| formula | space group | method | result |
|---|---|---|---|
| Mg4Ir2InGe | P-6m2 | r2SCAN | unscreened plasma energy of free electrons 4.80 eV; least unscreened plasma energy over polarisations 3.07 eV; lowest plasmon 14.20 eV; plasmonic quality −ε1/ε2 at 633 nm 0.22; sunlight absorbed by an opaque piece 45 %; daylight through a 10 nm film 36 % |
| TaSiSe | P4/nmm | r²SCAN+rVV10 | unscreened plasma energy of free electrons 3.85 eV; least unscreened plasma energy over polarisations 1.80 eV; lowest plasmon 20.57 eV; sunlight absorbed by an opaque piece 57 %; daylight through a 10 nm film 40 %; width of hyperbolic range 0.12 eV |
| BaIr₂Al₂ | P4/nmm | r2SCAN | unscreened plasma energy of free electrons 3.70 eV; least unscreened plasma energy over polarisations 2.74 eV; lowest plasmon 12.01 eV; sunlight absorbed by an opaque piece 44 %; daylight through a 10 nm film 22 %; width of hyperbolic range 0.00 eV |
| La2Pd3InSn4 | P-4m2 | r2SCAN | unscreened plasma energy of free electrons 4.09 eV; least unscreened plasma energy over polarisations 2.71 eV; lowest plasmon 12.64 eV; sunlight absorbed by an opaque piece 45 %; daylight through a 10 nm film 26 %; width of hyperbolic range 0.00 eV |
| Ca₄InO₅ | I4/m | r2SCAN | unscreened plasma energy of free electrons 2.22 eV; least unscreened plasma energy over polarisations 0.62 eV; lowest plasmon 1.86 eV; interband onset 3.80 eV; width of clear window above plasmon 1.94 eV; sunlight absorbed by an opaque piece 74 % |
| Cr₂IrAl₂B₂ | Cmmm | r2SCAN | unscreened plasma energy of free electrons 3.69 eV; least unscreened plasma energy over polarisations 1.58 eV; lowest plasmon 23.50 eV; sunlight absorbed by an opaque piece 50 %; daylight through a 10 nm film 24 %; width of hyperbolic range 0.39 eV |
| YCu2Ge2 | P4/nmm | r2SCAN | unscreened plasma energy of free electrons 4.97 eV; least unscreened plasma energy over polarisations 4.49 eV; lowest plasmon 15.60 eV; sunlight absorbed by an opaque piece 40 %; daylight through a 10 nm film 24 %; width of hyperbolic range 0.00 eV |
| Mg₇Rh₃ | C2/m | r2SCAN | unscreened plasma energy of free electrons 4.63 eV; least unscreened plasma energy over polarisations 3.65 eV; lowest plasmon 13.13 eV; plasmonic quality −ε1/ε2 at 633 nm 0.07; sunlight absorbed by an opaque piece 39 %; daylight through a 10 nm film 29 % |